{"compound": "Ta2W3Ru4", "space_group": "P-3m1, no. 164", "method": "PET-OMat-S (machine-learned potential)", "remark": "without LO-TO splitting", "highest optical phonon frequency at Γ [1/cm]": 193}
{"compound": "HfRu5Si4", "space_group": "P4/mmm, no. 123", "method": "MACE-MPA-0 (machine-learned potential)", "remark": "without LO-TO splitting", "highest optical phonon frequency at Γ [1/cm]": 406}
{"compound": "HfTiSi", "space_group": "P4/nmm, no. 129", "method": "PET-MAD-S 1.6 (machine-learned potential)", "remark": "without LO-TO splitting", "highest optical phonon frequency at Γ [1/cm]": 345}
{"compound": "Cd3Bi2S2Cl8", "space_group": "C2/m, no. 12", "method": "SevenNet-l3i5+D3(BJ) (machine-learned potential)", "remark": "without LO-TO splitting", "highest optical phonon frequency at Γ [1/cm]": 336}
{"compound": "TaRu4Au", "space_group": "F-43m, no. 216", "method": "DFT (r2SCAN)", "remark": "without LO-TO splitting", "highest optical phonon frequency at Γ [1/cm]": 340}
{"compound": "Cu2NiAl3", "space_group": "P4/mmm", "method": "optPBE-vdW", "remark": "without LO-TO splitting", "highest optical phonon frequency at Γ [1/cm]": 348}
{"compound": "Sb3GaN4", "space_group": "P3m1, no. 156", "system": "on the lattice of In3GaN4", "method": "DFT (r2SCAN)", "remark": "without LO-TO splitting", "highest optical phonon frequency at Γ [1/cm]": 678}
{"compound": "NbW2Ge2Si4", "space_group": "Fmm2, no. 42", "method": "PET-OMat-S (machine-learned potential)", "remark": "without LO-TO splitting", "highest optical phonon frequency at Γ [1/cm]": 375}
{"compound": "TiCo2NiSi4", "space_group": "Pm, no. 6", "method": "SevenNet-0 (machine-learned potential)", "remark": "without LO-TO splitting", "highest optical phonon frequency at Γ [1/cm]": 417}
{"compound": "LiAgF2", "space_group": "Pmma, no. 51", "method": "DFT (PBEsol)", "remark": "doubtful: it relaxed to a cell whose proportions differ from the given one's by over 8%; without LO-TO splitting", "highest optical phonon frequency at Γ [1/cm]": 403}
{"compound": "CoPd2PtNi4", "space_group": "P4/mmm, no. 123", "method": "DFT-LDA", "remark": "without LO-TO splitting", "highest optical phonon frequency at Γ [1/cm]": 271}
{"compound": "NbRuCoGa", "space_group": "F-43m, no. 216", "method": "DFT (PBEsol)", "remark": "without LO-TO splitting", "highest optical phonon frequency at Γ [1/cm]": 209}
{"compound": "FePt2Ni6", "space_group": "C2/m, no. 12", "method": "EAM (force field)", "remark": "without LO-TO splitting", "highest optical phonon frequency at Γ [1/cm]": 290}
{"compound": "KUF6", "space_group": "R-3, no. 148", "method": "DFT (PBEsol)", "remark": "without LO-TO splitting", "highest optical phonon frequency at Γ [1/cm]": 593}
{"compound": "NiPdGe2", "space_group": "P21/m, no. 11", "method": "PET-OMat-S (machine-learned potential)", "remark": "without LO-TO splitting", "highest optical phonon frequency at Γ [1/cm]": 243}
{"compound": "NaBeAs", "space_group": "P63/mmc, no. 194", "system": "+2% biaxial strain in the (10-10) plane", "method": "DFT (PBEsol)", "remark": "without LO-TO splitting", "highest optical phonon frequency at Γ [1/cm]": 576}
{"compound": "SrMg2Bi2O8", "space_group": "R-3, no. 148", "method": "MACE-MPA-0 (machine-learned potential)", "remark": "without LO-TO splitting", "highest optical phonon frequency at Γ [1/cm]": 626}
{"compound": "CoCu2Al3", "space_group": "P-3m1, no. 164", "method": "MACE-MPA-0 (machine-learned potential)", "remark": "without LO-TO splitting", "highest optical phonon frequency at Γ [1/cm]": 317}
{"compound": "C5Cl2BrI2N", "space_group": "P21/c, no. 14", "method": "DFT-LDA", "remark": "without LO-TO splitting", "highest optical phonon frequency at Γ [1/cm]": 1526}
{"compound": "RuPd4CoSi3", "space_group": "Amm2, no. 38", "method": "MACE-MPA-0 (machine-learned potential)", "remark": "without LO-TO splitting", "highest optical phonon frequency at Γ [1/cm]": 375}
{"compound": "ordered Hg0.6Zn0.4Se", "space_group": "Cm, no. 8", "method": "PET-MAD-S 1.6 (machine-learned potential)", "remark": "without LO-TO splitting", "highest optical phonon frequency at Γ [1/cm]": 209}
{"compound": "ordered La4PTe2Se0.5S0.5", "space_group": "C2/m, no. 12", "method": "PET-OMat-S (machine-learned potential)", "remark": "without LO-TO splitting", "highest optical phonon frequency at Γ [1/cm]": 256}
{"compound": "Pb6Cd4Se4TeS5", "space_group": "Pm", "method": "PET-MAD-S 1.6 (machine-learned potential)", "remark": "without LO-TO splitting", "highest optical phonon frequency at Γ [1/cm]": 244}
{"compound": "MgCuS2", "space_group": "P3m1, no. 156", "method": "DFT (PBEsol)", "remark": "without LO-TO splitting", "highest optical phonon frequency at Γ [1/cm]": 368}